Crystal	Symmetry	Method	Result
TlNpH2Br8	#2	HSE	calculated band gap 1.70 eV
Ca2Mg3H10	C2/m	r²SCAN	nearest neighbours (Mg–H) 1.83 Å; nearest neighbours (Ca–H) 2.31 Å
RbNiInBr6	#149	r2SCAN+U+rVV10	energy above hull 39 meV/atom; density 4.09 g/cm³
Ti2In	#63	r²SCAN	states at the Fermi level 0.53 per eV per atom
manganese metal	#229	r²SCAN	elastic constant (C11) 114 GPa; elastic constant (C12) 62.1 GPa; elastic constant (C44) 88.9 GPa
Ba2PdAuSb2	#187	r2SCAN+rVV10	field gradient Vzz (Ba) -3.37 ×10²¹ V/m²; field gradient's asymmetry (Ba) 0.00; quadrupole coupling size (Ba) 19.2 MHz; highest NQR line (Ba) 9.60 MHz; field gradient Vzz (Pd) 5.88 ×10²¹ V/m²; field gradient's asymmetry (Pd) 0.00
WCo2Ni	#139	r²SCAN	states at Fermi level with spin-orbit coupling 0.70 per eV per atom; cohesive energy with spin-orbit coupling 5.25 eV/atom
BaMo2H8	#8	HSE	calculated band gap 0.35 eV
Sr6Ga2N	#14	r²SCAN	largest spin moment within a sphere 0.29 μB
CsCeMnTe3	#63	r2SCAN+rVV10	volume 38.2 Å³/atom
sodium strontium orthoborate	#14	r²SCAN	electron mass (at 13° from the normal to the ab plane) 0.39 m_e; electron mass (at 13° from a) 0.70 m_e; electron mass (along b) 0.76 m_e
YBi2O4F	P4/mmm	r²SCAN	formation energy -2.35 eV/atom
C6H10O5	#5	r2SCAN+rVV10	energy above hull 200 meV/atom; cohesive energy 4.56 eV/atom; density 1.63 g/cm³
K2PbHgF6	P4mm	r²SCAN	distance to the next valence band 1.06 eV
BiCmI6	#5	r2SCAN+rVV10	electrons per atom (filled shells, Bi 6s) 2.0; band centre from the valence band top (filled shells, Bi 6s) -10.06 eV; electrons per atom (filled shells, Bi 6p) 2.3; electrons per atom (filled shells, Cm 6d) 1.9; electrons per atom (filled shells, Cm 5f) 7.2; band centre from the valence band top (filled shells, Cm 5f) -2.59 eV
Rb3Ca2PbBr9	#164	r2SCAN shifted to the HSE06 gap+SOC	refractive index at long wavelengths 1.79; electronic permittivity 3.19; refractive index at 589 nm 1.84; birefringence at long wavelengths 0.002; birefringence at 589 nm 0.002; Abbe number 21